First-principles data

## V3GaC (110) in Cmcm, 5.7 Å film
r2SCAN+SOC results
workfunction: 3.68 eV

## Mg9AlPd4Cu2 in P1, far pair
DFT-r2SCAN results
remark: doubtful: the reference from which the result counts may be unsound
pair association energy (negative favors association): 0.115 eV

## Nb3Se4 in P63/m, La substituting for Nb, 1 in 12
DFT-r2SCAN results
electronic density of states near the Fermi level (within about 0.4 eV): 0.360 states/eV per atom

## LaHfGe3 in P63/mmc
DFT (LDA) results
electronic density of states near the Fermi level (within about 0.4 eV): 0.271 states/eV per atom

## TiPd7Cu4 in P-3m1, (10-10) surface, 11.1 Å film
DFT-PBEsol results
remark: doubtful: the cell's symmetry or starting geometry may have kept it from a lower structure
workfunction: 4.88 eV

## TlCdF2Cl in P4mm
rVV10 results
K0: 42 GPa

## Pt2GeSi2 in P21/m
DFT-r2SCAN results
lattice parameter a: 5.994 Å
b-axis lattice constant: 3.627 Å
c-axis length: 7.873 Å
density ρ: 10.08 g/cm³
mean NN distance: 2.414 Å
conventional unit cell angle β: 92.25 degrees

## rhombohedral Al4C3 in R-3m, Mn substituting for Al (site 2 of 2), 1 in 16
DFT-r2SCAN results
total magnetic moment per cell: 4 μ_B
highest spin magnetic moment among all atomic sites: 3.806 μ_B